According to PET-MAD-S 1.6 (machine-learned potential), MgCdHg2S4 (magnesium cadmium mercury sulfide) [P-4m2, tetragonal] has a formation energy referenced to the P-4m2 phases of MgCd3S4 and MgHg3S4 of 2.585 meV/atom.